Formula; Space group; Method; Remark; Heat of formation [eV/atom]
Br8 Cd1 Li6; No. 225; PBE+D3(BJ); doubtful: it includes the strain energy of another functional's geometry; -1.62
Se2 Sn1 Zn1; No. 160; SevenNet-0+D3(BJ) (machine-learned potential); -; -0.42
Al3GaTe3Se; Immm; GGA-PBEsol; -; -0.28
Hf1 Se2 Si2 Zr1; No. 74; GGA-PBE; doubtful: it includes the strain energy of another functional's geometry; -1.07